Computed values

compound, space group, case, theory, remark, result
C3H20Cl2N2O5Pt, P-1, external pressure of 2 GPa, MACE-MPA-0+D3(BJ) (machine-learned potential), -, wavenumber of the lowest-lying optical phonon at the Brillouin zone centre (negative if imaginary) -91.43 cm⁻¹
Hf3ZrO8, P-4m2, -, HSE06@PBE, -, "calculated direct gap E_g,dir 6.418 eV"
NbRh3, P63/mmc, -, HSE06, -, electronic density of states near the Fermi level (within about 0.2 eV) 0.477 states/eV per atom; Voigt–Reuss–Hill shear modulus 149.1 GPa; Young's modulus E in the Hill approximation 381.5 GPa; elastic stiffness constant C11 492.6 GPa; elastic stiffness constant C12 179.6 GPa; elastic stiffness constant C13 173.8 GPa
Ba3Gd2Se6, I4/mmm, lattice fixed to that of Ba3Lu2Se6, HSE06, -, net spin moment 1.27 Bohr magnetons per atom
ordered Sn0.5Ge0.5Se0.25S0.25Te0.5, Pm, external pressure of 1 GPa, HSE06, -, average volume per atom 26.4 A^3/atom
C2N2S3, Pnma, external pressure of 8 GPa, HSE12s, doubtful, CBM effective mass 0.76 mₑ
stannite Cu2HgSnTe4, -, (100) in-plane biaxial strain of +1.5%, PBEsol, -, strain-induced change in total energy 2.179 meV per atom; average in-plane stress (σ_xx + σ_yy)/2 (tensile > 0) 0.809 GPa
SnCd3Se4, I4/mmm, (001) in-plane biaxial strain of -2%, SOGGA11, -, calculated band gap 0.00 eV